| formula | symmetry | method | result |
|---|---|---|---|
| YIrC2 | Amm2, No. 38 | r2SCAN | unscreened Drude plasma frequency ħω_p 2.93 eV; minimum unscreened plasma energy over polarizations 2.31 eV; energy of the lowest plasmon mode 16.68 eV; solar absorptivity of the opaque material 57 %; fraction of daylight transmitted by a 10-nm-thick film 36 %; spectral width of the indefinite-permittivity range 0.39 eV |
| SrMnRuGe2 | I-4m2 | r2SCAN | mean atomic volume 19 A^3/atom |
| Pd2SnBi | Pbcm | r2SCAN | mean atomic volume 21 A^3/atom |
| La2Au4GaSn3 | P-4m2, No. 115 | r2SCAN | resistivity × MFP, worst axis 26.0 ×10⁻¹⁶ Ω m² |
| AmSb3O9 | Cmcm, No. 63 | r2SCAN | conduction-band density-of-states effective mass 2.6 m_0; effective density of states in the conduction band at 300 K 1e+20 cm^-3; E(next same-spin CB) − E(lowest CB) 0.06 eV; absolute energy difference between the majority- and minority-spin conduction band edges 0.80 eV; hole effective mass 37 m_0; hole density-of-states effective mass 19 m_0 |
| Mg6ZnFeO8 | P4/mmm, No. 123 | r²SCAN+U | mean net atomic charge of Mg from Bader analysis 1.75 e; mean net atomic charge of Zn from Bader analysis 1.31 e; mean net atomic charge of Fe from Bader analysis 1.41 e; mean net atomic charge of O from Bader analysis -1.65 e |
| BaNiIn3 | I4mm, No. 107 | r2SCAN | interband ε2 at 0.5 eV 42; interband ε2 at 0.75 eV 40; interband ε2 at 1 eV 29; interband ε2 at 1.25 eV 23; interband ε2 at 1.5 eV 20; interband ε2 at 2 eV 15 |
| KS2 | I-42d | r²SCAN+rVV10 | Bader volume averaged over K sites 21.5 Å³; Bader volume averaged over S sites 30.9 Å³ |
| CuIn2AsSe2 | I-4m2 | r²SCAN+rVV10 | Vzz(Se) -14.6 ×10²¹ V/m²; selenium electric field gradient (EFG) asymmetry parameter 0.75 |
| BaTaS3 | Pnma, No. 62 | r2SCAN | absorption cross section per unit volume of a small sphere in water from 400 to 700 nm 5.4 μm²/μm³; absorption cross section per unit volume of a small sphere in water from 700 to 1350 nm 22 μm²/μm³ |
| Rb2Rh2USe6 | C2/m, No. 12 | r²SCAN+rVV10 | magnitude of the U spin magnetic moment with spin-orbit coupling 1.72 μ_B |
| V6W5Ru | Immm, No. 71 | r2SCAN | interband ε2 at 0.5 eV 72; interband ε2 at 0.75 eV 41; interband ε2 at 1 eV 39; interband ε2 at 1.25 eV 35; interband ε2 at 1.5 eV 31; interband ε2 at 2 eV 27 |
| Na2Nb2MoS6 | R32 | r2SCAN | E(VB) − E(VB−1) 0.12 eV |
| Cs2PtVS4 | Fddd, No. 70 | r²SCAN+rVV10 | magnitude of the Pt spin magnetic moment with spin-orbit coupling 0.28 μ_B |
| AgCrTiS4 | I212121 | r2SCAN | energy above the hull (EAH) 4 meV/atom; E_coh per atom 4.33 eV per atom; density 4.14 g/cm³ |
| MnIn5I7 | Cm, No. 8 | r²SCAN+U+rVV10 | saturation magnetisation μ_0M_s 0.11 T |